Formula, Case, Theory, Remark, E_TS − E(separated reactants) [eV], "E_TS − E_IS, with the adsorbed state as initial state (IS) [eV]", "Transition-state energy difference between the inhibited and uninhibited surfaces (inhibited − uninhibited, each at its best site) [eV]"
a-HfO2 with a surface OH coverage of 6.7 per nm², "reaction O-H* + HfCp(NMe2)3 → O-Hf(C5H5)(NMe2)2* + HNMe2 (HfCp(NMe2)3 = (cyclopentadienyl)tris(dimethylamido)hafnium) at a full inhibitor layer of benzotriazole (bound by benzotriazole + OH* → C6H4N3* + H2O; 4.2 per nm²), 1.19 nm² cell", r2SCAN+rVV10, "not checked against measurements; a surface atom is drawn up, over an unknown barrier; from a constrained structure, not a true saddle; one patch of a glass that a learned potential made", 3.57, 4.52, 5.30